Simulation summary

Q: What does HSE06 + SOC give for conduction electrons in ordered Ba0.5Sr0.5F2 (I41/amd, no. 141)?
A: The Seebeck coefficient (1e+18 cm⁻³ doping, 600 K) is -496 μV/K, the Seebeck coefficient (1e+19 cm⁻³ doping, 600 K) is -300 μV/K and the Seebeck coefficient (1e+20 cm⁻³ doping, 600 K) is -126 μV/K.